[vdW-DF2] monoclinic InTe2 (C2/m) (remark: doubtful: this method may have relaxed the cell to another structure than the given one): DOS near EF (about ±0.2 eV) = 0.328 states/eV per atom
[vdW-DF-C09] orthorhombic Pt4Al5Ge (Cmmm): DOS near EF (about ±0.2 eV) = 0.302 states/eV per atom